{"compound": "NdScSi", "space_group": "I4/mmm", "method": "r2SCAN", "heat of formation [eV/atom]": -0.6}
{"compound": "FrAsN2", "space_group": "Fd-3m", "method": "LDA+SOC", "heat of formation [eV/atom]": 0.1}
{"compound": "SrPt2Al", "space_group": "R-3m", "method": "HSE06", "remark": "doubtful: it includes the strain energy of another functional's geometry", "heat of formation [eV/atom]": -1.0}
{"compound": "GaAl2PBi2", "space_group": "P3m1", "method": "HSE06", "remark": "doubtful: it includes the strain energy of another functional's geometry", "heat of formation [eV/atom]": -0.1}
{"compound": "In5SnSb3Te", "space_group": "P1", "method": "MACE-MPA-0+D3(BJ) (machine-learned potential)", "heat of formation [eV/atom]": -0.1}
{"compound": "CdZr2Al", "space_group": "P4/mmm", "method": "r²SCAN+rVV10", "remark": "doubtful: it includes the strain energy of another functional's geometry", "heat of formation [eV/atom]": -0.4}
{"compound": "PtPd", "space_group": "I41/amd", "method": "HSE06", "remark": "doubtful: it includes the strain energy of another functional's geometry", "heat of formation [eV/atom]": 0.0}
{"compound": "CdZn3Se3Te", "space_group": "Cm", "method": "PET-OMAD-S (machine-learned potential)", "heat of formation [eV/atom]": -0.5}
{"compound": "LiZrIrSn", "space_group": "F-43m", "method": "r2SCAN", "heat of formation [eV/atom]": -0.9}
{"compound": "NiPd5In2Sn4", "space_group": "Immm", "method": "PET-OMat-S (machine-learned potential)", "heat of formation [eV/atom]": -0.4}
{"compound": "Ba2SeS2", "space_group": "Cmc21", "method": "WC", "heat of formation [eV/atom]": -1.6}
{"compound": "Rb2SnAs2", "space_group": "Ibam", "method": "r2SCAN", "heat of formation [eV/atom]": -0.6}
{"compound": "In6AlAs6Sb", "space_group": "R3m", "method": "r²SCAN+D3(BJ)", "remark": "doubtful: it includes the strain energy of another functional's geometry", "heat of formation [eV/atom]": -0.3}
{"compound": "BaPtGa2", "space_group": "R-3m", "method": "PET-OMat-S (machine-learned potential)", "heat of formation [eV/atom]": -0.7}
{"compound": "YScAl2N4", "space_group": "P4mm", "method": "LDA", "remark": "doubtful: it includes the strain energy of another functional's geometry", "heat of formation [eV/atom]": -1.9}
{"compound": "CaIn3", "space_group": "Pm-3m", "method": "r2SCAN", "heat of formation [eV/atom]": -0.4}
{"compound": "Ca4Pd4MgZn", "space_group": "C2/m", "method": "r2SCAN", "heat of formation [eV/atom]": -0.7}
{"compound": "CsTl2BiF6", "space_group": "R3", "method": "LDA", "remark": "doubtful: it includes the strain energy of another functional's geometry", "heat of formation [eV/atom]": -2.3}
{"compound": "Ta2CrCo", "space_group": "Fm-3m", "method": "MACE-MPA-0 (machine-learned potential)", "heat of formation [eV/atom]": -0.1}
{"compound": "LaInAl3", "space_group": "I4mm", "method": "LDA", "heat of formation [eV/atom]": -0.3}
{"compound": "ZrWSi", "space_group": "Ima2", "method": "WC", "heat of formation [eV/atom]": -0.5}
{"compound": "Pb7Se2Te5", "space_group": "C2/m", "method": "HSE06", "remark": "doubtful: it includes the strain energy of another functional's geometry", "heat of formation [eV/atom]": -0.5}
{"compound": "In2Ga2As3Sb", "space_group": "Cmm2", "method": "HSE06", "heat of formation [eV/atom]": -0.3}
{"compound": "cesium germanium bromide", "space_group": "Pnma", "method": "r²SCAN+rVV10+SOC", "heat of formation [eV/atom]": -1.4}
{"compound": "Ru2Ni3Ag", "space_group": "P4/mmm", "method": "r²SCAN-L", "heat of formation [eV/atom]": 0.2}
{"compound": "AlB2P3", "space_group": "P3m1", "method": "r²SCAN+D3(BJ)", "remark": "doubtful: it includes the strain energy of another functional's geometry", "heat of formation [eV/atom]": -0.3}
{"compound": "Sc2InSb", "space_group": "R-3m", "method": "r²SCAN+rVV10", "heat of formation [eV/atom]": -0.7}
{"compound": "Cu4As", "space_group": "I4/m", "method": "HSE06", "heat of formation [eV/atom]": 0.0}
{"compound": "LaZr2Ir2", "space_group": "I4/mmm", "method": "WC", "heat of formation [eV/atom]": -0.7}
{"compound": "Sc3Pt2Al", "space_group": "Immm", "method": "PBEsol", "heat of formation [eV/atom]": -1.0}
{"compound": "ZrNbB4", "space_group": "Pmma", "system": "2 + 2 superlattice", "method": "r2SCAN", "heat of formation [eV/atom]": -0.9}
{"compound": "Mg2La3Zn", "space_group": "Cmmm", "method": "r2SCAN", "heat of formation [eV/atom]": -0.2}